Within LAK with a full core hole on r2SCAN geometries, an O atom (of a hydroxyl; neighbours Ga at 1.98 Å (which has 5 O), Zn at 2.04 Å (5 O), Ga at 2.26 Å (5 O); H at 0.967 Å; 0.97 Å from the defect) at interstitial H (charge +1; as a hydroxyl; nearest metals Zn at 2.4 Å, Ga at 2.6 Å, Ga at 2.6 Å, In at 3.1 Å and Zn at 3.2 Å) in low-density amorphous InGaZnO4 (5.53 g/cm³) (1 eV broadening, energy scale calibrated to ZnO's measured peak) (remark: such values missed their lab check; a learned potential made the glass) is found to have an onset of the O K-edge absorption (where the cross-section reaches 0.25 Mb) of 533.20 eV, a centroid of the O K-edge absorption (over 528 to 548 eV) of 539.37 eV, a peak energy of the O K-edge absorption (1st of 3 peaks) of 537.0 eV, a peak energy of the O K-edge absorption (2nd of 3 peaks) of 540.4 eV and a peak energy of the O K-edge absorption (3rd of 3 peaks) of 545.6 eV.
An O atom (neighbours Zn at 1.97 Å (which has 4 O), Zn at 1.99 Å (4 O), Zn at 1.99 Å (4 O), In at 2.16 Å (5 O)) in a-InZnO (In:Zn = 1:3) (defect-free, quenched sample 1, 1 eV broadening, energy scale calibrated to ZnO's measured peak) was studied in r2SCAN with a full core hole (remark: such values missed their lab check; a learned potential made the glass), where its onset of the O K-edge absorption (where the cross-section reaches 0.25 Mb) equals 532.08 eV, its centroid of the O K-edge absorption (over 528 to 548 eV) equals 538.56 eV, its peak energy of the O K-edge absorption (1st of 5 peaks) equals 533.5 eV, its peak energy of the O K-edge absorption (2nd of 5 peaks) equals 535.4 eV, its peak energy of the O K-edge absorption (3rd of 5 peaks) equals 538.0 eV and its peak energy of the O K-edge absorption (4th of 5 peaks) equals 542.7 eV.
Within r2SCAN with a full core hole, an O atom (neighbours Zn at 1.90 Å (which has 4 O), In at 2.04 Å (6 O), Zn at 2.12 Å (4 O), In at 2.24 Å (6 O)) in amorphous mixed oxide of indium, gallium and zinc in the atomic proportions 5:1:6 (defect-free, quenched sample 4, 1 eV broadening, energy scale calibrated to ZnO's measured peak) (remark: such values missed their lab check; a learned potential made the glass) is found to have an onset of the O K-edge absorption (where the cross-section reaches 0.25 Mb) of 531.77 eV, a centroid of the O K-edge absorption (over 528 to 548 eV) of 538.51 eV, a peak energy of the O K-edge absorption (1st of 2 peaks) of 534.0 eV and a peak energy of the O K-edge absorption (2nd of 2 peaks) of 538.5 eV.
Within r2SCAN with half a core hole, an O atom (neighbours In at 2.08 Å (which has 6 O), In at 2.12 Å (5 O), In at 2.13 Å (5 O)) in amorphous mixed oxide of indium, gallium and zinc in the atomic proportions 4:1:1 (defect-free, quenched sample 3, 1 eV broadening, energy scale calibrated to ZnO's measured peak) (remark: such values missed their lab check; a learned potential made the glass) is found to have an onset of the O K-edge absorption (where the cross-section reaches 0.25 Mb) of 531.17 eV, a centroid of the O K-edge absorption (over 528 to 548 eV) of 538.49 eV, a peak energy of the O K-edge absorption (1st of 3 peaks) of 532.9 eV, a peak energy of the O K-edge absorption (2nd of 3 peaks) of 539.3 eV and a peak energy of the O K-edge absorption (3rd of 3 peaks) of 545.2 eV.